Computed values

diamond (carbon), substitutional Ga
functional: hybrid DFT (HSE06)
remark: a charge may not be stable; the host's gap may be too narrow; not checked against measurements
(0/+) donor level above the valence band: 0.10 eV
(0/+) donor level below the conduction band: 5.20 eV

gas-phase reaction WF6 + SiH3NHSiH3 → W(N(SiH3)2)F5 + HF, second reactant: a molecular model of an imide bridge; surface modeled: silicon nitride
functional: transition-state theory with Eckart tunneling on CCSD(T)//ωB97X-D3(BJ)
remark: not checked against measurements; its basis overbinds saddles with such heavy atoms, so the barrier is probably too low
base-10 logarithm of the limiting high-pressure rate constant k_∞ in cm³ molecule⁻¹ s⁻¹ at 100 °C: -30.1
base-10 logarithm of the limiting high-pressure rate constant k_∞ in cm³ molecule⁻¹ s⁻¹ at 200 °C: -27.0
base-10 logarithm of the limiting high-pressure rate constant k_∞ in cm³ molecule⁻¹ s⁻¹ at 300 °C: -24.9
base-10 logarithm of the limiting high-pressure rate constant k_∞ in cm³ molecule⁻¹ s⁻¹ at 400 °C: -23.4

(1̄11) face of bare monoclinic ZrO₂, ordered monolayer of the amine C12H27N (R-NH2 → RNH2*, R = dodecyl), 4.51 molecules per nm², 2 per cell
functional: rev-vdW-DF2
remark: not checked against measurements
reaction energy per molecule relative to the uncoated surface and gas-phase molecules (negative = favorable): -1.87 eV
areal reaction energy ΔE/A (uncoated surface and gas as reference, ΔE < 0 favorable): -8.5 eV/nm²

gas-phase dissociation Mo(C4H6)(CO)4 → Mo(CO)4 + 1,3-C4H6, ligand: butadiene
functional: B2GP-PLYP-D3(BJ)//ωB97X-D3(BJ)
remark: not checked against measurements
dissociation energy at 0 K: 2.24 eV

gas-phase reaction Al(CH3CH(CH2)CH3)Br2 → AlHBr2 + CH3C(CH2)CH3
functional: ωB97M(2)//PBE0-D3(BJ)
remark: the same calculation in ωB97M-V missed its lab check on main-group barriers
transition-state enthalpy relative to reactants at 298 K, one step: 119.4 kJ mol⁻¹

unimolecular decomposition of the free NbCl₅ cation to Cl + NbCl₄⁺
functional: ωB97M-V//ωB97X-D3(BJ)
remark: not checked against measurements
dissociation energy at 0 K: 0.46 eV

Si dangling bond (backed by three N) with added H near the interface of SiO2 on Si3N4 (model 2), 2.4 Å into the amorphous Si3N4 from interface 2
functional: hybrid DFT (HSE06)
remark: one site in one model
total spin moment in charge state 0: 0.00 μB

B2 LuPd
functional: PBEsol + Boltzmann transport with electron-phonon scattering
remark: the same calculation in r2SCAN missed its lab check on Hall coefficients for a constant mean free path; the phonons aren't converged
ordinary Hall coefficient R_0 in the weak-field limit at 295 K (negative for electron-like carriers): -0.814 ×10⁻¹⁰ m³/C
lattice-scattering-limited Hall mobility at 295 K: 10 cm2/V·s

a-In-Zn-O (cation ratio In:Zn = 1:2), H atom (neighbours Zn at 1.74 Å (which has 4 O), Zn at 1.79 Å (4 O), In at 2.30 Å (6 O); nearest O at 2.24 and 2.36 Å) with the most spin in its sphere at interstitial H (charge 0; as H on metal; nearest metals Zn at 1.7 Å, Zn at 1.8 Å, In at 2.3 Å, In at 2.7 Å and Zn at 3.5 Å)
functional: HSE06 on r²SCAN geometries
remark: a learned potential made the glass; this form is never the stable one in HSE06
site-projected s spin magnetisation (PAW sphere): 0.228 electrons

layer of adsorbed N(CH₃)₂ on Si/Ti-terminated C54-phase TiSi₂(131) (lattice parameters a < b < c), 1.11 nm² cell
functional: RPBE//rev-vdW-DF2
remark: not checked against measurements
adlayer formation energy per adsorbate at 0.9 nm⁻², from CH₄(g), NH₃(g) and H₂(g): 1.68 eV
adlayer formation energy per adsorbate at 1.8 nm⁻², from CH₄(g), NH₃(g) and H₂(g): 1.70 eV
adlayer formation energy per adsorbate at 2.7 nm⁻², from CH₄(g), NH₃(g) and H₂(g): 1.71 eV
adlayer formation energy per adsorbate at 3.6 nm⁻², from CH₄(g), NH₃(g) and H₂(g): 1.99 eV
adlayer formation energy per adsorbate at 4.5 nm⁻², from CH₄(g), NH₃(g) and H₂(g): 2.26 eV
adlayer formation energy per adsorbate at 5.4 nm⁻², from CH₄(g), NH₃(g) and H₂(g): 2.59 eV

amorphous Ga₂O₃, Ga atom (with a share of the trapped electrons; neighbours O at 1.88, 1.88 and 1.94 Å; nearest metal Ga at 2.46 Å; 1.31 Å from the defect) at an O vacancy holding one H (charge -1; as H on metal; the missing O was bonded to 3 Ga; nearest metals Ga at 1.3 Å, Ga at 1.8 Å, Ga at 2.5 Å, Ga at 3.0 Å and Ga at 3.1 Å)
functional: HSE06 ΔSCF on r²SCAN geometries
remark: not checked against measurements; a learned potential made the glass; metals trap two of the electrons, and in HSE06 such forms are almost never as stable as charge +1; without the cell's charged background, about 0.2 eV higher per unit of positive charge
Ga 2p BE shift vs. mean Ga BE of the defect-free film: -0.16 eV

RuAl(110) (clean surface), O atom (bonded to C and Si, and to Ru of the surface) of intact adsorbed Si(OEt)4, coverage 1.00 per nm²
functional: r²SCAN on r²SCAN+rVV10 geometries
remark: at best metastable, as a reacted form is lower
ground-state q_Bader(O): -1.33 e
Bader charge of O with the core hole (hole charge included): -0.81 e
Bader electron gain ΔN of the adsorbate in response to core ionization (overestimates the transferred charge): 0.58